Computed values

Calculations on YWN3 [P21/m] with r²SCAN yield an elastic constant (C46) of 22.7 GPa.